First-principles data

Calculations on orthorhombic Sc2PaIO8 (Cmmm) with r2SCAN shifted to the HSE06 gap yield an onset of direct absorption at 1 per μm of 3.96 eV, a calculated onset above band gap of 0.93 eV, an onset of direct absorption at 10 per μm of 4.04 eV, a direct absorption at 589 nm of 0.00 per μm and an efficiency of an ideal solar cell 0.5 μm thick by direct absorption of 0.2 %. With DFT (r2SCAN), we obtain for LaCoP2 (P4/nmm) a nearest neighbours (Co–P) of 2.21 Å, a nearest neighbours (P–P) of 2.66 Å and a nearest neighbours (La–P) of 3.05 Å.